First-principles data

Crystal & Symmetry & Case & Functional & Remark & Result \\
\hline
orthorhombic Ta$_2$O$_5$ & Cmmm, #65 & biaxially strained by +1.2% in the (100) plane & PBEsol & - & wavenumber of the lowest-lying optical phonon at the Brillouin zone centre (negative if imaginary) -131.6 cm⁻¹ \\
cubic TiFeCoSi & F$\bar{4}$3m, #216 & biaxially strained by +0.75% in the (001) plane & r2SCAN & - & wavenumber of the lowest-lying optical phonon at the Brillouin zone centre (negative if imaginary) 247.5 cm⁻¹ \\
monoclinic Li$_2$CaBr$_4$ & C2/m, #12 & - & r2SCAN+D3(BJ)-ATM & - & wavenumber of the lowest-lying optical phonon at the Brillouin zone centre (negative if imaginary) 47.39 cm⁻¹; relative permittivity ε$_r$ (electronic contribution, averaged over directions) 2.863; polarization-averaged long-wavelength refractive index 1.692 \\
CuGePTe & R3m & - & HSE06 & - & wavenumber of the lowest-lying optical phonon at the Brillouin zone centre (negative if imaginary) 52.57 cm⁻¹ \\
orthorhombic TiNbRu$_3$Ga & Amm2, #38 & [001] axis strained uniaxially by -3% & PBEsol & - & wavenumber of the lowest-lying optical phonon at the Brillouin zone centre (negative if imaginary) 129.2 cm⁻¹ \\
MgPdCuSi & F-43m & - & PBEsol & - & wavenumber of the lowest-lying optical phonon at the Brillouin zone centre (negative if imaginary) 107.1 cm⁻¹ \\
Fr2AgScBr2Cl4 & I4/mmm & - & PBEsol & - & wavenumber of the lowest-lying optical phonon at the Brillouin zone centre (negative if imaginary) 27.37 cm⁻¹; relative permittivity ε$_r$ (electronic contribution, averaged over directions) 3.884; polarization-averaged long-wavelength refractive index 1.971; birefringence (n$_e$ − n$_o$) 0.080 \\
rhombohedral Mg$_2$In$_3$GaO$_8$ & R$\bar{3}$m, #166 & - & r2SCAN & - & wavenumber of the lowest-lying optical phonon at the Brillouin zone centre (negative if imaginary) 88.75 cm⁻¹; relative permittivity ε$_r$ (electronic contribution, averaged over directions) 3.634; polarization-averaged long-wavelength refractive index 1.906; birefringence (n$_e$ − n$_o$) 0.002 \\
tetragonal Cr$_3$MnAl$_2$ & P4mm, #99 & constrained to the Cr$_3$MnGa$_2$ lattice & r2SCAN & - & wavenumber of the lowest-lying optical phonon at the Brillouin zone centre (negative if imaginary) 168.5 cm⁻¹ \\
tetragonal HfTa$_2$N & P4/nmm, #129 & - & PBEsol & - & wavenumber of the lowest-lying optical phonon at the Brillouin zone centre (negative if imaginary) 71.15 cm⁻¹; phonon-limited in-plane resistivity ρ$_{ab}$ at room temperature 24.95 μΩ·cm; ρ$_{ph}$(300 K) along c 44.89 μΩ·cm; electron-phonon interaction constant lambda 0.525; mean free path l$_e$ of conduction electrons at room temperature 4.220 nm \\
MgBi2O6 & P42/mnm & -1% biaxial strain in the (001) plane & r2SCAN & doubtful & wavenumber of the lowest-lying optical phonon at the Brillouin zone centre (negative if imaginary) 58.44 cm⁻¹ \\
tetragonal ZrSi$_3$C$_4$ & P$\bar{4}$m2, #115 & - & GFN1-xTB (tight binding) & - & wavenumber of the lowest-lying optical phonon at the Brillouin zone centre (negative if imaginary) 97.59 cm⁻¹ \\
tetragonal Rb$_2$HgGeSe$_4$ & I$\bar{4}$2m, #121 & -1.5% (100) biaxial strain, out-of-plane dimension fixed & PBEsol & - & wavenumber of the lowest-lying optical phonon at the Brillouin zone centre (negative if imaginary) 33.81 cm⁻¹; relative permittivity ε$_r$ (electronic contribution, averaged over directions) 6.318; polarization-averaged long-wavelength refractive index 2.514 \\
orthorhombic Ru$_2$AuAl$_3$ & Cmmm, #65 & - & PBEsol & - & wavenumber of the lowest-lying optical phonon at the Brillouin zone centre (negative if imaginary) 104.4 cm⁻¹; electron-phonon interaction constant lambda 0.100; mean free path l$_e$ of conduction electrons at room temperature 43.68 nm \\
tetragonal BeZn$_3$O$_4$ & I$\bar{4}$2m, #121 & - & HSE06 & - & wavenumber of the lowest-lying optical phonon at the Brillouin zone centre (negative if imaginary) 152.9 cm⁻¹ \\
trigonal Ag$_3$CuAl$_6$ & P$\bar{3}$m1, #164 & - & SevenNet-l3i5 (machine-learned potential) & - & wavenumber of the lowest-lying optical phonon at the Brillouin zone centre (negative if imaginary) 25.34 cm⁻¹ \\